First-principles data

formula & symmetry & case & functional & remark & result \\
\hline
MoP & P-6m2 & free-standing 1.11 nm thick (0001) film, 7 atomic layers, both faces Mo-terminated, with 5.5 O atoms/nm² adsorbed in an ordered layer on the top face & r2SCAN & - & relaxed interlayer spacing (layers 1 and 2 from the top) 1.488 Å; relaxed interlayer spacing (layers 2 and 3 from the top) 1.653 Å; relaxed interlayer spacing (layers 3 and 4 from the top) 1.599 Å \\
the reaction CH3N* → CH3* + N* on Al/Ni-terminated NiAl(110) & - & - & RPBE//rev-vdW-DF2 & not checked against measurements & reaction energy (each species adsorbed separately) 0.87 eV \\
Pt(111)/w-Al0.67Sc0.33N(0001)/Pt(111) capacitor in short circuit & - & 8 cation planes thick, ordered alloy with zigzag chains of the rarer cation, fcc Pt strained to fit the film, abrupt single-domain model, with Si in place of all the outermost cations at its top interface, at the top electrode & PBEsol on r2SCAN+rVV10 geometries & the same calculation in r2SCAN+rVV10 missed its lab check; an electrode reconstructed; includes any change in the interface's bonding & change in the electron barrier on polarization switching (pointing away from the electrode minus toward it) -0.66 eV \\
SrTiO3 (perovskite) & - & (110) film at +1% biaxial strain, space group Cc, pseudocubic axes a ≤ b & PBEsol & the same calculation in r2SCAN+rVV10 missed its lab check; the cell is polar, so this may be a frozen ferroelectric's response; r2SCAN+rVV10 missed a lab check of how strain shifts anatase's soft mode; omits the quantum motion that keeps real SrTiO3 non-polar & soft-mode frequency along a 49 cm-1; soft-mode frequency along b 49 cm-1; soft-mode frequency along c 34 cm-1; soft-mode share of the ionic permittivity along a 0.16; soft-mode share of the ionic permittivity along b 0.16; soft-mode share of the ionic permittivity along c 0.25 \\